Simulation summary

We ran HSE06 on r²SCAN+rVV10 geometries on an antipolar Pbca Hf₀.₅Zr₀.₅O₂ (100) slab in vacuum (6 cation layers) (indexed using lattice parameters 10.0, 5.2 and 5.1 Å, alternating planes of hafnium and zirconium, uptake of 2 HF per 27 Å² cell on each face) (remark: not checked against measurements; sensitive to the arrangement of H; the k-mesh can miss a band edge) and found that its E_vac − E_VBM averaged over both surfaces is 8.92 eV, its electron affinity averaged over both surfaces is 3.16 eV and its calculated band gap (counting any surface states) is 5.8 eV.
We ran one-shot HSE06 on r²SCAN+rVV10 orbitals and geometries on a free-standing (210) film of 8 cation layers cut from antipolar orthorhombic (Pbca) ZrO2 (indexed on a 10.1 × 5.3 × 5.1 Å cell, with 3 H2O taken up on each face per 74 Å² cell) (remark: not checked against measurements; sensitive to the arrangement of H; the k-mesh can miss a band edge) and found that its E_vac − E_VBM averaged over both surfaces is 7.06 eV, its electron affinity averaged over both surfaces is 1.73 eV and its calculated band gap (counting any surface states) is 5.3 eV.